{"compound": "Hf2S3Se", "space_group": "P3m1", "method": "PBE+D3(BJ)", "remark": "doubtful", "electronic DOS in a window of about ±0.2 eV centered on the Fermi energy [states/eV per atom]": 0.112}
{"compound": "CuInSn2P4", "space_group": "I-4", "system": "+2.4% uniaxial strain along [001], other dimensions held", "method": "DFT-PBE", "strain-induced change in total energy [meV/atom]": 4.053, "uniaxial stress (tension positive) [GPa]": 2.186}